First-principles data

r2SCAN-D4//PBE0-D3(BJ) predicts that the gas-phase reaction W(PF3)4 → W(PF3)3 + PF3 (remark: this method missed its lab check) has a BDE at 298 K of 182.2 kJ mol⁻¹.